crystal  symmetry  case  functional  remark  result  experimental value
ordered Mg$_{0.5}$Zn$_{0.5}$O  Pmm2, no. 25  neutral zinc vacancy (site 1 of 3), 32-atom supercell, referenced to the pure elements  PBEsol  -  E$_{form}$ 5.9 eV  -
LaRuAsO  P4/nmm, no. 129  (100) face, 8.2-Å-thick slab  r2SCAN  -  density of states within about 0.2 eV of the Fermi energy 0.374 states/eV per atom  -
RhPt$_2$Ni$_2$Al$_5$  -  (110) thin film, around 8 Å in thickness, indices relative to the ordered structure's axes  HSE06  -  density of states within about 0.2 eV of the Fermi energy 0.285 states/eV per atom  -
Hf2Pd3In  P-3m1  -  PBEsol+DMFT  -  highest long-lived on-site d-electron moment in the paramagnetic (PM) phase 0.022 μ_B; maximum instantaneous local moment of a d shell 0.824 μ_B  -
AuAg$_5$  P-62m, no. 189  silver-site zinc (next to 9 Ag and 3 Au), sublattice concentration 1/30  PET-OMat-S (machine-learned potential)  -  substitution energy E$_{sub}$ -0.2 eV  -
Al2BP2As  I-4m2  Sb substituting for P, 1 in 18  SOGGA  -  theoretical max. energy gap near E$_F$ 0.424 eV; theoretical highest occupied to lowest unoccupied eigenvalue gap 0.424 eV  -
Au5Ag4Zn  P4/mmm  (101) surface, 11.4 Å film  r2SCAN  -  specific surface energy 1.1 J/m2  -
Hf$_3$Si$_2$  P4/mbm, no. 127  (101) face, 4.8-Å-thick slab  HSE06  -  theoretical energy gap 0.0 eV  -
TiZn$_3$  -  (0001) thin film, around 8 Å in thickness  HISS  -  theoretical energy gap 0.0 eV  -
Zr3O  R-3c  H substituting for O, 1 in 8  HLE17  -  density of states within about 0.4 eV of the Fermi energy 0.744 states/eV per atom  -
Ti$_2$FeIr$_2$PdAl$_2$  P-4m2, no. 115  iridium-site silver (8-fold site), sublattice concentration 1/8  r2SCAN  -  substitution energy E$_{sub}$ 2.7 eV  -
La2SbO2  I4/mmm  (101) surface, 11.5 Å film  LDA  doubtful  work function Φ 2.2 eV  -
MgP2H10O10  P-1  Te substituting for P, 1 in 4  rVV10  -  theoretical max. energy gap near E$_F$ 2.361 eV; theoretical highest occupied to lowest unoccupied eigenvalue gap 1.009 eV  -
ordered GeSe$_{0.25}$Te$_{0.75}$  Pm, no. 6  -  HSE06  -  theoretical max. energy gap near E$_F$ 0.657 eV; theoretical highest occupied to lowest unoccupied eigenvalue gap 0.657 eV  -
3R-CaGe2  R-3m  (11-20) surface, 9.9 Å film  PET-OMAD-S (machine-learned potential)  -  specific surface energy 1.0 J/m2  -
C14 Laves phase TiCr$_2$  -  -  r2SCAN  -  lattice constant a 4.858 Å; c-axis length 7.775 Å  a = 4.931, c = 7.961 Å (β, C14, MgZn2 type)
TiVNi2Si4  I4/mmm  -  LDA  doubtful: it includes the strain energy of another functional's geometry  E$_{form}$ -0.5 eV atom⁻¹  -
Mn3GaC  R-3m  Hg substituting for Ga, 1 in 7  PBEsol  -  density of states within about 0.4 eV of the Fermi energy 0.902 states/eV per atom; degree of spin polarisation around E$_F$ -23.98 %; total spin moment per cell 29.15 μ_B; maximum local spin moment 1.532 μ_B  -
Li$_2$O  P4$_2$/mnm, no. 136  (001) face, 9.2-Å-thick slab  mTASK  doubtful: the result may have an error that comes from the set-up or the analysis  theoretical smallest valence-to-conduction band gap at the same k-point 4.798 eV  -
Li$_2$PdTeO$_6$  R3, no. 146  neutral palladium vacancy, supercell size: 40 atoms  AK13  -  theoretical max. energy gap near E$_F$ 2.159 eV; theoretical highest occupied to lowest unoccupied eigenvalue gap 0.077 eV  -
Pd$_5$InSe  P4/mmm, no. 123  selenium-site sulfur, sublattice concentration 1/4  PBEsol  -  density of states within about 0.4 eV of the Fermi energy 0.423 states/eV per atom  -
TaNb2Fe8Al  P3m1  neutral Al-on-Fe antisite (site 4 of 4), 36-atom cell  r2SCAN  -  average outward relaxation of the first-neighbor shell around the defect 0.029 Å; largest displacement of a host atom 0.047 Å  -
La$_2$NiSn$_4$  Amm2, no. 38  (010) face, 9.0-Å-thick slab  PBEsol  -  density of states within about 0.2 eV of the Fermi energy 0.746 states/eV per atom  -
double perovskite Sr$_2$CeIrO$_6$  -  neutral cerium vacancy, supercell size: 40 atoms  HSE12s  -  total spin moment per cell 8 μ_B; maximum local spin moment 1.296 μ_B  -